First-principles data

Calculations on Rh adatom on CsCl-type RhAl(110), one per surface cell (surface cell area 100 Å²) with r²SCAN (remark: not checked against measurements; a wider cell would probably scatter more) yield a k∥-conserving fraction of electron reflection of 0.90 and a fraction of electrons reflected into a different band of 0.08.

Calculations on the C interstitial (C(i)) in Mo3Al (Pm-3n) with LAK + defect scattering theory (remark: not checked against measurements) yield a residual resistivity per atomic percent in the dilute limit of 23.8 μΩ cm per at.%.

With r²SCAN, we obtain for an O atom (bonded to 1 Ga and 3 Zn at 1.86 to 2.06 Å) in amorphous mixed oxide of indium, gallium and zinc in the atomic proportions 1:1:4 (quenched, defect-free, sample ID 4) (remark: such values missed their lab check; a learned potential made the glass) a C_Q(¹⁷O) of -2.50 MHz and a η (EFG) of 0.70.

With r²SCAN+rVV10, we obtain for a freestanding HfO2 membrane with (101) faces and 6 cation layers, derived from the tetragonal P42/nmc polymorph (bare slab with 2 Sm replacing Hf in the second cation layer and 1 oxygen vacancy per 45 Å² in-plane cell, indices in the 3.6 × 3.6 × 5.2 Å basis) (remark: not checked against measurements; the doped film is only metastable) a solution energy (taking up bixbyite Sm2O3 and giving off monoclinic HfO2) of -0.652 eV per Sm and a doping-induced change in the vacuum level difference (dopant-side surface minus opposite surface) of -1.31 eV.

Calculations on PH3 adsorbed on Si(100)-2×1:Cl, with a single Cl on every dimer atom (surface cell area 1.18 nm², p = 10 Pa) with transition-state theory on ωB97M-V//r²SCAN+rVV10 (remark: not checked against measurements) yield a log10(equilibrium coverage) of the molecularly adsorbed species at 250 °C, as a fraction of sites and with reactions neglected of -8.3.

With rev-vdW-DF2, we obtain for the reaction MoO2Br2* + H* → MoO2Br* + HBr* on the Mo(111) surface (remark: this method puts whole depositions too far uphill) a reaction energy at infinite separation of the adsorbed species of 1.90 eV.

Calculations on a surface Ta atom (bonded to 10 Ta, and to Al of the adsorbate; level with the adsorbate-free surface's top heavy atom; one of 2 alike) beside reacted AlCl3 (split into Al (on Ta) and 3 × Cl (on Ta)) on bare Ta(110) surface (at a coverage of 0.81/nm²) with r²SCAN ΔSCF on r²SCAN+rVV10 geometries (remark: its lab check passed, but had no case like this; other products may be lower) yield a Ta 4f7/2 binding energy (referenced to the Fermi level, calibrated to one measured line) of 21.68 eV, a Ta 4f7/2 core-level shift with respect to the substrate line of 0.11 eV, an initial-state contribution to the substrate-referenced tantalum 4f7/2 binding-energy shift of 0.17 eV and a screening component of the substrate-referenced tantalum 4f7/2 binding-energy shift of -0.06 eV.

Calculations on a substitutional Zn impurity (Zn(Au)) in Au (Fm-3m) with r²SCAN yield a relaxation volume in a 216-site supercell of -3.5 Å3, a nearest defect atom–Au distance of 2.87 Å and a Bader charge of the Zn defect atom of 0.73 e.

Calculations on CaRh2B2 (Fddd) (relaxed using the r2SCAN functional, a the shortest axis and c the longest) with r²SCAN with spin–orbit coupling yield an average carrier speed at the Fermi level of 4.65 ×10⁵ m/s.

Calculations on cubic rocksalt (B1) GaN with 33.3% scandium substitution on the cation sublattice (fully relaxed, single Ga32Sc16N48 SQS) with LDA (remark: the same calculation in r2SCAN+rVV10 missed its lab check) yield a total energy difference with respect to the wurtzite phase of 294.3 meV per formula unit.

With r²SCAN ΔSCF on HSE06 geometries, we obtain for an O atom (bonded to 1 Si at 1.59 Å and 1 Hf at 2.01 Å with an angle of 142°; 1.3 Å from the defect's centre; 0.4 Å into the amorphous SiO2 from the interface) at an O vacancy (charge +2; 0.2 Å into the monoclinic HfO2 from the interface) in a stack of monoclinic HfO2(001) on amorphous SiO2 (remark: atoms' shifts narrowly missed their lab check; one small model of the interface; includes a wider rearrangement of the stack; atoms move off their sites; the defect has rebonded away from its first site; not converged with the cell's size; includes this model's interface dipole) a shift in the oxygen 1s binding energy from its average in the interior of the monoclinic HfO2 in the structure without the defect of 0.90 eV.

With ωB97M-V//ωB97X-D3(BJ), we obtain for bond cleavage in gaseous GeHBr2⁻ yielding GeBr2⁻ and a neutral H atom (remark: not checked against measurements) a 0 K dissociation energy of 2.85 eV.

With a collision-limit estimate on PBE0-D3(BJ) with Lindemann falloff, we obtain for the gas-phase reaction Ru(EtCp)2 → Ru(EtCp) + EtCp (remark: not checked against measurements) an upper bound on the rate constant as log10(k/s⁻¹), 300 °C, 100 Pa N2 of -29.8.

With HSE06 (relaxed in HSE06) + transition-state theory with r²SCAN prefactors, we obtain for an O vacancy in amorphous In-Ga oxide (In:Ga = 3:1) (180-atom sample no. 4) (remark: a learned potential made the glass; not checked against measurements; the highest saddle's energy is only estimated; corrected for the glass's own relaxation; a lower path may be missing) a diffusion activation energy of the defect (charge state +2, 100–400 °C) of 1.15 eV and a lg(D_0 / cm² s⁻¹), charge state +2, Arrhenius fit over 100–400 °C of -1.8.

Calculations on the reaction Si-N + NH3 → Si-NH2 + H-N of one molecule with one Si-N bond in amorphous Hf2Si2O5N2 (at one 1.78 Å bond picked for a low transition state and for a low product, with the attacked Si bonded to 3 O and 1 N, and the leaving N to 3 Si at angles of 116° and 120° to the bond) with transition-state theory on r²SCAN+rVV10 (remark: not checked against measurements; a learned potential made the glass; rough, as the saddle's unstable mode wasn't resolved; no tunnelling or back reaction) yield a log10 of the attempt frequency in s⁻¹ at 25 °C, including the zero-point energy factor of 13.0, a log10 of the attempt frequency in s⁻¹ at 400 °C, including the zero-point energy factor of 12.9 and a log10 of the attempt frequency in s⁻¹ at 900 °C, including the zero-point energy factor of 12.9.

Calculations on a C atom (in C3H9Si; bonded to 3 H and Si; one of 3 alike) of the adsorbed product of the step O-H* + SiMe3(NMe2) → O-SiMe3* + HNMe2 on OH- and NH-covered beta-phase Si3N4(0001) (6.0 and 6.0 per nm², respectively) (at a coverage of 0.67/nm²) with r²SCAN ΔSCF on r²SCAN+rVV10 geometries (remark: its lab check passed, but had no case like this; the surface is metastable, as it has a lower form; the product may have lower forms) yield a C 1s BE (vs. E_vac of the adsorbate-free surface, one-point calibration to experiment) of 289.65 eV.

Calculations on an O atom (bonded to 2 In and 2 Ga; 3.76 Å from the defect) at an O vacancy (charge +2; the missing O was bonded to 2 In, 1 Ga and 1 Zn; nearest metals Zn at 2.2 Å, In at 2.5 Å, In at 2.6 Å, Ga at 3.0 Å and Ga at 3.3 Å) in InGaZnO4 (amorphous, low density, 5.53 g/cm³) with LAK on r²SCAN geometries (remark: such values missed their lab check; a learned potential made the glass; includes a lasting rearrangement of the glass) yield a C_Q(¹⁷O) of -2.42 MHz.

With a collision-limit estimate on ωB97M-V//PBE0-D3(BJ) with Lindemann falloff, we obtain for the gas-phase reaction Al(N(CH3)2)2(MeCp) → Al(N(CH3)2)(CH3N)(MeCp) + CH3 (remark: not checked against measurements) an upper bound on the rate constant as log10(k/s⁻¹), 300 °C, 100 Pa N2 of -12.0.

With r²SCAN, we obtain for Pca2₁ Hf0.5Zr0.5O2 with 3.12% Ca on cation sites, compensated by vacancies on 1.56% of O sites (Zr16Hf15CaO63 SQS supercell, one configuration, matched to the polar phase's (111) plane at -3% biaxial strain, own lowest-energy orientation) (remark: not checked against measurements) a total energy difference with respect to the Pca2_1 ferroelectric film of -0.4 meV per formula unit.

Calculations on the gas-phase dissociation ScCl2Br → ScClBr + Cl with CCSD(T)//ωB97X-D3(BJ) (remark: not checked against measurements) yield a dissociation energy at 0 K of 5.41 eV.

Calculations on the Σ13 (320)[001] symmetric tilt grain boundary in rock-salt TaC with RPBE (remark: not checked against measurements) yield an interfacial work of separation of 1.99 J m⁻².

With transition-state theory on ωB97M-V//r²SCAN+rVV10, we obtain for the reaction O-H* + MoOF4 → O-MoOF3* + HF at a full inhibitor layer of (dimethylamino)trimethylsilane (bound by SiMe3(NMe2) + H* → SiC3H9* + C2H7N; 2.8 per nm²), less one molecule per cell, on amorphous SiO2 with 4.1×10¹⁴ OH/cm² (surface cell area 1.45 nm², p = 10 Pa) (remark: not checked against measurements; one patch of a glass that a learned potential made; the slab has a lower form; with estimated vibrations) an Arrhenius activation energy of the reaction from the adsorbed state at 400 °C of 1.08 eV, a log10(k/s⁻¹) from the adsorbed state at 400 °C of 5.2, a log10 of the rate constant of the reverse reaction in s⁻¹ at 400 °C of 7.7, a k_B T² d ln k_des/dT for the gaseous product at 400 °C of 0.61 eV, a log10(k_des/s⁻¹) of the gaseous product at 400 °C of 10.6 and a log10 of the probability of reaction per gas-surface collision at 400 °C of -6.0.

With harmonic transition-state theory on rev-vdW-DF2, we obtain for the reaction MoO2Br2* + Si* → MoO2Br* + SiBr* on Si-terminated tetragonal MoSi2(112) precovered with 12.1 O per nm² (slab cell with a surface area of 1.24 nm²) (remark: this method missed its lab check on clean surfaces' barriers; the surface itself rearranges; the layer has a lower arrangement that the search missed; the barrier may be too high, as the path starts above the reactants' lowest state; the saddle has no imaginary mode on a rigid slab; the layer rearranges into a higher form than its reference, and a lower one may exist; may include a further rebuilding of the surface) a lg(k_rev/s⁻¹) at 300 °C, site-normalised, unit coverages of -14.1.

With PBE0-D3(BJ)//ωB97X-D3(BJ), we obtain for the Mo(OH)2⁺ + OH⁻ channel in the electron-impact ion-pair dissociation of gas-phase Mo(OH)3 (remark: not checked against measurements) a 0 K thermochemical limit for the reaction of 9.85 eV.

With HISS, we obtain for a Ru dopant on a Zr site (Ru(Zr)) in monoclinic ZrO2 (P21/c) (net magnetization 2 μB (q = +2), 3 μB (q = +1)) (remark: the spin is unsure; the host itself traps this carrier about as well; this method missed its lab check) a (2+/+) thermodynamic transition level above the valence band edge of 0.58 eV and a (2+/+) thermodynamic transition level below the conduction band edge of 5.56 eV.

Calculations on gaseous (CF3)2CO (name: hexafluoroacetone) with r²SCAN-D4//ωB97X-D3(BJ) yield an IE_ad of 10.79 eV.

With LAK on r²SCAN geometries, we obtain for an O atom (bonded to 2 In and 2 Zn; 2.88 Å from the defect) at interstitial H (charge +1; as a hydroxyl; nearest metals Zn at 2.5 Å, Zn at 2.6 Å, In at 2.6 Å, In at 2.6 Å and In at 2.8 Å) in amorphous mixed oxide of indium, gallium and zinc in the atomic proportions 5:1:6 (remark: such values missed their lab check; a learned potential made the glass) a C_Q(¹⁷O) of 1.79 MHz.

Calculations on the gas-phase dissociative ionization e⁻ + RhCl(CO) → Rh(CO)⁺ + Cl + 2 e⁻ with B2GP-PLYP-D3(BJ)//ωB97X-D3(BJ) (remark: not checked against measurements; a ground state's spin is unsure) yield a 0 K thermochemical limit for the reaction of 11.12 eV.

With r²SCAN-D4//ωB97X-D3(BJ), we obtain for gaseous 2-C4F6 (name: hexafluoro-2-butyne) (remark: this method's mean absolute error is over its lab check's limit) an ionization energy without geometry relaxation of 12.14 eV and an adiabatic electron affinity of 1.13 eV.

Calculations on La–Ge co-doped polar o-phase ZrO2 (Pca2_1) with La on 12.5% and Ge on 6.25% of cation sites, compensated by vacancies on 3.12% of O sites (fully relaxed, single Zr26La4Ge2O62 SQS) with r²SCAN+rVV10 (remark: not checked against measurements; the polar phase is strongly distorted; a more distorted form of the stress-free polar phase is lower) yield a theoretical band gap (counting any defect levels) of 3.87 eV.

With transition-state theory on rev-vdW-DF2//r²SCAN+rVV10, we obtain for the reaction HfCl4 → HfCl3* + Cl* at a full inhibitor layer of hexanethiol (bound by HexSH + OH* → C6H13S* + H2O; 4.2 per nm²), less one molecule per cell, on amorphous HfO2 with 6.7 OH per nm² (1.19 nm² cell, gas at 10 Pa) (remark: not checked against measurements; an unconfirmed saddle; one patch of a glass that a learned potential made; the product can fall back, so it assumes a further step that takes 1 s; with estimated vibrations) a log10(r_net / s⁻¹) per site at 150 °C, competing reactions neglected of -9.2, a log10(r_net / s⁻¹) per site at 250 °C, competing reactions neglected of -7.7 and a log10(r_net / s⁻¹) per site at 350 °C, competing reactions neglected of -8.4.

Calculations on an isolated system of one neutral zirconium atom and one neutral indium atom (lowest-energy state found, with respect to the isolated atoms) with scalar-relativistic LDA (remark: not checked against measurements) yield a pair interaction energy at an interatomic distance of 0.3 Å of 11439.0 eV, a pair interaction energy at an interatomic distance of 0.35 Å of 7857.9 eV, a pair interaction energy at an interatomic distance of 0.4 Å of 5423.5 eV, a pair interaction energy at an interatomic distance of 0.45 Å of 3845.3 eV, a pair interaction energy at an interatomic distance of 0.5 Å of 2824.2 eV and a pair interaction energy at an interatomic distance of 0.6 Å of 1627.1 eV.